Calculated properties

Task: estimate the RPBE ΔSCF on r²SCAN+rVV10 geometries result for a surface W atom (bonded to 10 W, and to Cl of the adsorbate; level with the adsorbate-free surface's top heavy atom; one of 3 alike) beside adsorbed atomic Cl on bare W(110) (coverage 0.88 per nm²) (remark: its lab check passed, but had no case like this).
Answer: W 4f7/2 XPS peak position on a Fermi-referenced binding-energy scale calibrated with one measured line 31.26 eV and EB(W 4f7/2) − EB(substrate W 4f7/2) -0.13 eV